Ni2Si in Pnma, no. 62, nickel atoms randomly occupying silicon lattice sites, concentration 36% on the silicon sublattice, 12.0 per 100 sites overall by PBEsol (remark: a cell changed shape, which a film might not allow) => typical distance from Si to the nearest Si 2.83 Å, typical distance from Si to the nearest Ni 2.32 Å, typical distance from Ni to the nearest Ni 2.40 Å
a-Co80Si20, melt-quenched, begun with parallel moments by PBEsol (remark: a learned potential made the glass) => typical distance from Si to the nearest Si 2.83 Å, typical distance from Si to the nearest Co 2.24 Å, typical distance from Co to the nearest Co 2.32 Å
Ta in Im-3m, randomly placed Si atoms on Ta sites, 12.0 per 100 lattice sites by PBEsol => typical distance from Si to the nearest Si 3.39 Å, typical distance from Si to the nearest Ta 2.69 Å, typical distance from Ta to the nearest Ta 2.77 Å
Mo3Si in Pm-3n, no. 223, Mo lattice sites left vacant at random, concentration 8% on the molybdenum sublattice, 6.2 per 100 sites overall by PBEsol => typical distance from Si to the nearest Si 4.09 Å, typical distance from Si to the nearest Mo 2.61 Å, typical distance from Mo to the nearest Mo 2.42 Å
RhSi in Pnma, no. 62, Si lattice sites left vacant at random, concentration 12% on the silicon sublattice, 6.0 per 100 sites overall by PBEsol (remark: a cell changed shape, which a film might not allow) => typical distance from Si to the nearest Si 2.65 Å, typical distance from Si to the nearest Rh 2.37 Å, typical distance from Rh to the nearest Rh 2.85 Å
a-Hf2Si, liquid-quenched by PBEsol (remark: not fully relaxed; a learned potential made the glass) => typical distance from Si to the nearest Si 2.83 Å, typical distance from Si to the nearest Hf 2.63 Å, typical distance from Hf to the nearest Hf 2.95 Å
a-V3Si, liquid-quenched by PBEsol (remark: a learned potential made the glass) => typical distance from Si to the nearest Si 2.76 Å, typical distance from Si to the nearest V 2.41 Å, typical distance from V to the nearest V 2.43 Å
Zr2Si in I4/mcm, no. 140, Si lattice sites left vacant at random, concentration 19% on the silicon sublattice, 6.2 per 100 sites overall by PBEsol => typical distance from Si to the nearest Si 2.61 Å, typical distance from Si to the nearest Zr 2.77 Å, typical distance from Zr to the nearest Zr 2.90 Å
WC in P-6m2, no. 187, silicon atoms randomly occupying tungsten lattice sites, concentration 24% on the tungsten sublattice, 11.8 per 100 sites overall by PBEsol (remark: some light atoms bonded to each other) => typical distance from Si to the nearest Si 2.86 Å, typical distance from Si to the nearest W 2.66 Å, typical distance from Si to the nearest C 1.97 Å, typical distance from W to the nearest W 2.81 Å, typical distance from W to the nearest C 2.14 Å, typical distance from C to the nearest C 2.76 Å
PtSi in Pnma, no. 62, platinum atoms randomly occupying silicon lattice sites, concentration 12% on the silicon sublattice, 6.0 per 100 sites overall by PBEsol (remark: the perfect host distorts too; a cell changed shape, which a film might not allow) => typical distance from Si to the nearest Si 2.80 Å, typical distance from Si to the nearest Pt 2.39 Å, typical distance from Pt to the nearest Pt 2.77 Å
ZrSi in Cmcm, no. 63, chemical (antisite) disorder, degree of long-range order η = 0.75, 1 for perfect order, 0 for a random alloy by PBEsol (remark: the lattice partly rebuilt itself on relaxing; a cell changed shape, which a film might not allow) => typical distance from Si to the nearest Si 2.42 Å, typical distance from Si to the nearest Zr 2.69 Å, typical distance from Zr to the nearest Zr 3.09 Å
Ti in P63/mmc, no. 194, silicon atoms randomly occupying titanium lattice sites, 3.1 for every 100 atomic sites of the perfect crystal by PBEsol => typical distance from Si to the nearest Si 3.98 Å, typical distance from Si to the nearest Ti 2.73 Å, typical distance from Ti to the nearest Ti 2.80 Å